Q: What does r2SCAN+rVV10 give for a neutral missing Mo atom (v_{Mo}) (site 1 of 2) in trigonal ZrWMo2S8 (zirconium tungsten molybdenum sulfide) (P3m1, trigonal) (36 atoms per supercell, pure elements as reference) (remark: doubtful: the cells may differ in a second way, such as a distortion that only some of them made, so their differences needn't come from the stated change)?
A: The formation energy is 6.14 eV.

Q: What does LAK give for a neutral P self-interstitial (P_{i}) in orthorhombic Al3AsPSb (C222_1, orthorhombic) (24 atoms per supercell, pure elements as reference) (remark: doubtful: it includes the strain energy of another functional's geometry)?
A: The formation energy is 3.24 eV.

Q: What does PET-OMat-S (machine-learned potential) give for a neutral Ge vacancy (4-fold site) in MgLa2Ni4Ge3 (P-4m2) (30-atom cell, from the pure elements)?
A: The formation energy is 2.75 eV.

Task: estimate the DFT (r2SCAN) result for a neutral Ca self-interstitial (Ca_{i}) in tetragonal Ca-Y-In compound Ca3YIn12 (P4/mmm, tetragonal) (32 atoms per supercell, pure elements as reference) (remark: doubtful).
Answer: formation energy 1.26 eV